Computed values

With r²SCAN with HSE06 band edges, we obtain for N vacancy in Hf2(CN2)N2 (space group P-3m1) (site 2d at 1/3 2/3 0.61) (remark: further charges may be stable) a luminescence band width at 300 K for capture of an electron by the defect with charge +2 of 0.49 eV. With r²SCAN with HSE06 band edges, we obtain for B on C's site in 4H-SiC (space group P63mc) (site 2a at 0 0 0.19) a luminescence band width at 300 K for capture of an electron by the defect with charge 0 of 0.34 eV. With r²SCAN with HSE06 band edges, we obtain for Sb on Y's site in cubic Y2O3 (space group Ia-3) (site 8a at 0 0 0) a luminescence band width at 300 K for capture of an electron by the defect with charge +1 of 0.68 eV. With r²SCAN with HSE06 band edges, we obtain for the F<sub>O</sub> defect in barium aluminum niobate (space group Fm-3m, cubic) (remark: further charges may be stable) a 300 K emission peak width (FWHM) for capture of a VBM hole by the 0 charge state of 0.67 eV. With r²SCAN+rVV10 with HSE06 band edges, we obtain for the N<sub>S</sub> defect in CsSmSiS<sub>4</sub> (space group P2<sub>1</sub>2<sub>1</sub>2<sub>1</sub>, orthorhombic) (Wyckoff position 4a (0.11, 0.25, 0.85)) a luminescence band width at 300 K for capture of an electron by the defect with charge 0 of 0.53 eV. Calculations on the H<sub>i</sub> defect in lithium niobite (space group R3m, rhombohedral) with r²SCAN with HSE06 band edges yield a 300 K emission peak width (FWHM) for capture of a VBM hole by the 0 charge state of 0.33 eV. With r²SCAN+rVV10 with HSE06 band edges, we obtain for the Li<sub>i</sub> defect in trigonal antimony triiodide (remark: further charges may be stable) a 300 K emission peak width (FWHM) for capture of a VBM hole by the 0 charge state of 0.45 eV. Calculations on the Mg<sub>La</sub> defect in rhombohedral lanthanum aluminate (space group R-3c, rhombohedral) with r²SCAN with HSE06 band edges yield a luminescence band width at 300 K for capture of an electron by the defect with charge 0 of 0.62 eV.